Computed values

r²SCAN on r²SCAN+rVV10 geometries predicts that an Al atom (bonded to C, and to 2 O of the surface) of intact adsorbed AlMe on hydroxylated alpha-phase Al₂O₃ (0001) with 15.3 × 10¹⁴ bridging OH groups per cm² (coverage 0.73 per nm²) (remark: at best metastable, as a reacted form is lower; a bond of the surface opens) has a net Bader charge of the aluminum atom in the ground state of 1.10 e, a Bader charge on core-ionised Al, counting the hole's positive charge of 1.39 e and an adsorbate Bader electron gain in the core-hole state (overstates charge transfer) of 0.45.
r²SCAN on r²SCAN+rVV10 geometries gives a surface Al atom (bonded to 6 Ru and 3 Al, and to N of the adsorbate; 0.1 Å above the adsorbate-free surface's top heavy atom) beside intact adsorbed NH on bare RuAl(110) (coverage 1.00 per nm²) a net Bader charge of the aluminum atom in the ground state of 2.00 e and a Bader charge on core-ionised Al, counting the hole's positive charge of 0.89 e.
DFT (r2SCAN) predicts that Ge on Al's site in wurtzite AlN (P63mc) (charge -1, atom: Al with 5 N at 1.95 to 2.05 Å, 4.7 Å from the defect) has a net Bader charge on Al in the ground state of 2.43 e and a Bader charge difference Δq of Al (defective minus pristine crystal) of 0.02 e.
r²SCAN on r²SCAN+rVV10 geometries predicts that a surface Al atom (bonded to 9 Al, and to Ru of the adsorbate; 0.2 Å above the adsorbate-free surface's top heavy atom; one of 3 alike) beside the adsorbed product of the step Ru(dmbd)(CO)3 → Ru(dmbd)(CO)2* + CO* (dmbd = 2,3-dimethylbutadiene) on pristine Al(111) (coverage 0.91 per nm²) (remark: the product may have lower forms) has a net Bader charge of the aluminum atom in the ground state of 0.31 e and a Bader charge on core-ionised Al, counting the hole's positive charge of -1.05 e.